Computed values

r2SCAN shifted to the HSE06 gap+SOC run on Bi2S3 (R-3m) finished: computed E_onset − E_g = 0.16 eV, photon energy at which the direct absorption coefficient reaches 10 μm⁻¹ = 1.68 eV, direct absorption coefficient at 589 nm = 25 per μm, photovoltaic efficiency limit of a 0.5 μm film from direct optical transitions = 19.1 %
r2SCAN run on Sr2PtCuP2 (P-6m2) finished: ε_2^inter(3 eV) = 7.7, ε_2^inter(5 eV) = 6.2
r2SCAN run on Y4Pt3Zn (Imm2) finished: electron occupation of the 4d subshell per yttrium atom = 2.0, normalized first moment of the occupied Y 4d projected density of states about E_F = -2.40 eV, electron occupation of the 5d subshell per platinum atom = 9.1, normalized first moment of the occupied Pt 5d projected density of states about E_F = -3.51 eV, electron occupation of the 3d subshell per zinc atom = 9.9, normalized first moment of the occupied Zn 3d projected density of states about E_F = -7.42 eV
r2SCAN run on Ta5Fe (P4/mmm) (remark: metallic, and in good metals electrons carry most of the heat) finished: K/μ = 2.92, longitudinal speed of sound = 4.30 km/s, v_t = 2.09 km/s, v_m = 2.34 km/s, Θ_D = 272 K, minimum lattice thermal conductivity = 0.72 W/(m·K)